[r²SCAN-D4//ωB97X-D3(BJ)] gas-phase dissociative electron attachment e⁻ + W(CO)5(SMe2) → W(CO)5⁻ + Me2S (remark: not checked against measurements): thermochemical threshold energy at 0 K = -0.76 eV